Calculated properties

r2SCAN run on monoclinic PbPSe₃ (P2₁/c) finished: density = 5.88 g/cm³, energy above competing phases = -105 meV/atom, cohesive energy = 3.17 eV/atom [measured: density 6.13 g/cm³ (monoclinic, X-ray)]
r2SCAN run on MgPtAu4 (Amm2) finished: density = 16.53 g/cm³, cohesive energy = 3.81 eV/atom, states at Fermi level = 0.26 per eV per atom
r²SCAN+rVV10 run on orthorhombic BeK₂Ge₃ (Imm2) finished: density = 3.34 g/cm³, energy above competing phases = 51 meV/atom, cohesive energy = 3.13 eV/atom
r²SCAN+rVV10 run on orthorhombic Lu₂Se₃ (Pnma) finished: density = 8.02 g/cm³, energy above competing phases = 49 meV/atom, cohesive energy = 5.50 eV/atom
r²SCAN+U run on tetragonal Mn₂CoF₆ (P4₂/mnm) finished: density = 4.11 g/cm³, energy above competing phases = 1 meV/atom
r2SCAN run on cubic InTe (Fm3̄m) finished: density = 6.66 g/cm³, states at Fermi level = 0.49 per eV per atom [measured: InTe (tetragonal, I4/mcm): density 6.29 g/cm³]
r2SCAN run on rhombohedral Ti₄KCO₄ (R3̄m) finished: density = 4.62 g/cm³, cohesive energy = 6.17 eV/atom, states at Fermi level = 0.425 per eV per atom
r²SCAN+rVV10 run on rhombohedral InDyNa₂Se₄ (R3̄m) finished: density = 5.45 g/cm³, energy above competing phases = 4 meV/atom
r2SCAN run on orthorhombic AuNa₂Sb (Cmcm) finished: density = 5.90 g/cm³, energy above competing phases = -67 meV/atom, cohesive energy = 2.58 eV/atom
r2SCAN run on cubic MgBaLi₂ (Fm3̄m) finished: density = 2.27 g/cm³, energy above competing phases = 85 meV/atom, cohesive energy = 1.68 eV/atom, states at Fermi level = 1.01 per eV per atom
r²SCAN+rVV10 run on hexagonal ZrCl₃ (P6₃22) finished: density = 3.32 g/cm³, energy above competing phases = 108 meV/atom, cohesive energy = 4.49 eV/atom, states at Fermi level = 0.36 per eV per atom [measured: ZrCl3 (phase not stated): density 3.05 g/cm³]
r2SCAN run on monoclinic BeFeSc₂Si (C2/m) finished: density = 3.82 g/cm³, energy above competing phases = 127 meV/atom, cohesive energy = 4.64 eV/atom, states at Fermi level = 0.54 per eV per atom